When a neutral P vacancy in Al2PAs [P-4m2] (32-atom cell, from the pure elements) is calculated with DFT-PBEsol, the formation energy is 4.20 eV.
When the (1 0 0) surface plane of orthorhombic Ga3P2As [Imm2] (5.8 Å thick) is calculated with PET-OMAD-S (machine-learned potential), the surface energy is 0.83 J/m².
We ran DFT (r2SCAN) on the (1 1 1) surface plane of L12 Cu3Au (4.3 Å thick) and found that its calculated band gap is 0.00 eV. As measured, bulk Cu3Au (Pm-3m) has a band gap of 0 eV (a metal, no gap).
We ran PBE+D3(BJ) on the (11-20) surface plane of rhombohedral Al2NP [R3m] (8.6 Å thick) and found that its ionization energy is 4.97 eV.
We ran DFT (r2SCAN) on the (100) surface of LaAgSb2 [P4/nmm] (4.4 Å film) (remark: doubtful) and found that its work function is 4.40 eV.
We ran DFT-PBEsol on the (0 1 0) surface plane of orthorhombic Cd3SeTe2 [Imm2] (6.7 Å thick) and found that its electron affinity is 3.91 eV.
When orthorhombic ZrTa3Si2Ge2 [Fmmm] is calculated with DFT (r2SCAN), the density of states within about 0.4 eV of the Fermi level is 0.409 states/eV per atom.
We ran DFT-PBEsol on ZrSiC2 [P63mc] and found that its elastic constant C13 is 124.9 GPa, its elastic constant C33 is 251.4 GPa and its elastic constant C44 is 16.67 GPa.
When WC-type MoP is calculated with DFT-PBE, the formation energy is -0.69 eV per atom.
When a sheet of Ga2SeS [P-3m1] (3 layers) is calculated with PET-OMat-S+D3(BJ) (machine-learned potential), the cleavage energy is 0.31 J/m².
We ran DFT-PBE on rhombohedral CdHgZr2S6 [R32] and found that its hole mass (harmonic mean over directions) is 0.842 m_e.
We ran DFT-PBEsol on the (11-20) surface plane of rhombohedral ordered Ga0.5Al0.5Sb [R3m] (4.4 Å thick) and found that its electron affinity is 3.88 eV.